Calculated properties

Compound & Symmetry & System & Method & Remark & ΔEf [eV] \\
\hline
Ge3As4 & P31c & neutral Ge vacancy (site 2 of 2), 28-atom cell, Ge-rich & GGA-PBEsol & - & 0.7 \\
LiH & Fm-3m & V_H⁰, 54-atom cell, Li-rich & PET-OMat-S (machine-learned potential) & - & 0.4 \\
NbP & I41md & V_P⁰, 36-atom cell, P-rich & WC & doubtful: it includes the strain energy of another functional's geometry & 4.3 \\
TaSiAs & P4/nmm & Ta_As⁰, 24-atom cell, from the pure elements & GGA-PBE & - & 3.1 \\
Si3C & P-4m2 & V_C⁰, 32-atom cell, Si-rich & BLYP & doubtful: it includes the strain energy of another functional's geometry & 2.6 \\
BNbO4 & I41/amd & neutral Nb vacancy, 36-atom cell, from the pure elements & GGA-PBE & - & 16.7 \\
InAl3C3 & P-6m2 & V_C⁰ (4-fold site), 28-atom cell, from the pure elements & r²SCAN & - & -0.9 \\
A15 Nb3Pt & Pm-3n & neutral Pt vacancy, 32-atom cell, Nb-rich & MS2 & doubtful: it includes the strain energy of another functional's geometry & 3.3 \\
Zn3InAlO6 & R3m & V_O⁰ (site 3 of 6), 33-atom cell, from the pure elements & LDA & doubtful: it includes the strain energy of another functional's geometry & 5.5 \\
ordered Ge0.25Si0.75 & P3m1 & V_Si⁰ (site 9 of 9), 36-atom cell, Si-rich & GGA-PBEsol & doubtful & 2.6 \\
ordered NaTa0.5Nb0.5O3 & R-3 & V_Nb⁰, 40-atom cell, from the pure elements & GGA-PBEsol & - & 17.9 \\
ordered LiAg2Sn0.5Ge0.5 & R-3m & Ge_Li⁰, 32-atom cell, from the pure elements & GGA-PBEsol & doubtful & 1.7 \\
Cd2AsI & R3m & As_I⁰, 28-atom cell, from the pure elements & GGA-PBE & doubtful: it includes the strain energy of another functional's geometry & 1.1 \\
ordered AlTa0.25Nb0.75O4 & Immm & V_Al⁰ (site 2 of 2), 24-atom cell, from the pure elements & GGA-PBEsol & - & 12.3 \\
Pt3PdSi4 & Pm & V_Pt⁰ (site 1 of 3), 32-atom cell, from the pure elements & GGA-PBE & doubtful: it includes the strain energy of another functional's geometry & 1.3 \\
HfSiC2 & P3m1 & V_C⁰ (next to 1 Hf and 3 Si), 32-atom cell, from the pure elements & SCAN & doubtful: it includes the strain energy of another functional's geometry & 2.4 \\